Computed values

formula & system & method & remark & result \\
\hline
a free-standing (111) film of 2 cation layers cut from polar orthorhombic (Pca21) ZrO2 & polar axis c, 1×2 cell, with 1 × (O²⁻ added on the positive face and O²⁻ taken off on the negative face) per 92 Å² cell, faces named by its polarization as cut & HSE06 on r2SCAN+rVV10 geometries & not checked against measurements; the film left that phase as it relaxed, and what it became depends on the search & surface excess energy per unit area relative to the parent crystal, averaged over both sides 0.975 J/m^2; excess energy over the monoclinic bulk crystal (space group P21/c) 759.0 meV per cation; reaction energy ΔEr for placing charges on the bare slab's two surfaces (per pair, exothermic if negative) -1.777 eV; vacuum level difference between the polar faces (positive minus negative) 0.04 eV \\
freestanding (011)-oriented HfO₂ thin film 8 cation layers thick, cut from the ferroelectric orthorhombic Pca2_1 phase & polar axis c, with 1 H2O taken up on each face per 37 Å² cell & one-shot HSE06 on r2SCAN+rVV10 orbitals and geometries & not checked against measurements; includes the effect of the field from its faces' net charge & surface excess energy per unit area relative to the parent crystal and gaseous H₂O at 0 K, averaged over both sides 0.926 J/m^2; energy above the monoclinic bulk (space group P21/c), with H₂O referenced to the free molecule at 0 K 340.2 meV per cation \\
a free-standing (011) film of 8 cation layers cut from polar orthorhombic (Pca21) Hf0.5Zr0.5O2 & polar axis c, Hf and Zr in alternate planes, bare, faces named by its polarization as cut & one-shot HSE06 on r2SCAN+rVV10 orbitals and geometries & not checked against measurements; the film left that phase as it relaxed, and what it became depends on the search & surface excess energy per unit area relative to the parent crystal, averaged over both sides 1.248 J/m^2; excess energy over the monoclinic bulk crystal (space group P21/c) 431.0 meV per cation \\
a free-standing (-201) film of 2 cation layers cut from θ (C2/m) Al2O3 & indexed on a 11.8 × 2.9 × 5.6 Å cell, bare & LDA on r2SCAN+rVV10 geometries & not checked against measurements; the film left that phase as it relaxed, and what it became depends on the search & surface excess energy per unit area relative to the parent crystal, averaged over both sides 1.161 J/m^2; energy relative to the bulk α (corundum, R-3c) phase 872.7 meV per cation; absolute electrostatic potential energy difference between the vacuum regions on either side of the slab 1.56 eV \\
unsupported (001) nanosheet of 2 cation layers taken from the Pbcn polymorph of TiO₂ (isostructural with α-PbO₂) & indexed on a 4.5 × 5.5 × 4.9 Å cell, bare & LDA on r2SCAN+rVV10 geometries & not checked against measurements; the film left that phase as it relaxed, and what it became depends on the search & surface excess energy per unit area relative to the parent crystal, averaged over both sides 1.271 J/m^2; absolute electrostatic potential energy difference between the vacuum regions on either side of the slab 0.00 eV \\
free-standing wurtzite (P6_3mc) GaN(0001) slab with 4 cation layers & bare, faces named by its polarization as cut & one-shot HSE06 on r2SCAN+rVV10 orbitals and geometries & not checked against measurements; the film left that phase as it relaxed, and what it became depends on the search & surface excess energy per unit area relative to the parent crystal, averaged over both sides 2.263 J/m^2; excess energy over wurtzite bulk (P63mc) 620.2 meV per cation \\
freestanding (100)-oriented rutile GeO₂ (P42/mnm) film 2 cation layers thick & bare & PBEsol on r2SCAN+rVV10 geometries & not checked against measurements; the film left that phase as it relaxed, and what it became depends on the search & surface excess energy per unit area relative to the parent crystal, averaged over both sides 0.661 J/m^2; formation energy from the bulk rutile polymorph (P42/mnm) 522.7 meV per cation; absolute electrostatic potential energy difference between the vacuum regions on either side of the slab 0.00 eV \\